Calculated properties

[hybrid DFT (HSE06)] Cu2Al2S3Se in No. 5, Pb on the Al site (Pb_Al), 1 in every 8 substituted: calculated max. energy gap near E_F = 1.623 eV, calculated HOMO-LUMO energy gap ΔE_HL = 0.000 eV
[hybrid DFT (HSE06)] Zn6S3Se2Te in No. 8, P on the S site (P_S) (site 2 of 3), 1 in every 9 substituted: calculated max. energy gap near E_F = 2.169 eV, calculated HOMO-LUMO energy gap ΔE_HL = 0.000 eV
[hybrid DFT (HSE06)] alpha-BaZrP2O8: calculated max. energy gap near E_F = 6.160 eV, calculated HOMO-LUMO energy gap ΔE_HL = 6.160 eV
[GW (G0W0 from PBEsol)] YSc2InN4 in No. 65, neutral interstitial O atom (O_i), supercell size: 32 atoms: calculated max. energy gap near E_F = 1.949 eV, calculated HOMO-LUMO energy gap ΔE_HL = 1.949 eV
[hybrid DFT (HSE06)] wurtzite-stannite Cu2ZnGeS4 in Pmn21, Si substituting for Ge, 1 in 4: calculated max. energy gap near E_F = 1.982 eV, calculated HOMO-LUMO energy gap ΔE_HL = 1.982 eV; vs observed: undoped Cu2ZnGeS4 (orthorhombic, Pmn21): band gap = 2.2 eV
[r2SCAN+rVV10] lithium yttrium double tungstate in No. 13: calculated max. energy gap near E_F = 4.033 eV, calculated HOMO-LUMO energy gap ΔE_HL = 4.033 eV
[SOGGA11] Sc7NiCl12 in No. 148, Ca on the Sc site (Ca_Sc) (next to 6 Cl), 1 in every 14 substituted: calculated max. energy gap near E_F = 0.375 eV, calculated HOMO-LUMO energy gap ΔE_HL = 0.120 eV
[DFT (LDA)] Pb5STe4 in C2/m, neutral Pb vacancy (site 2 of 3), 30-atom cell: calculated max. energy gap near E_F = 0.921 eV, calculated HOMO-LUMO energy gap ΔE_HL = 0.000 eV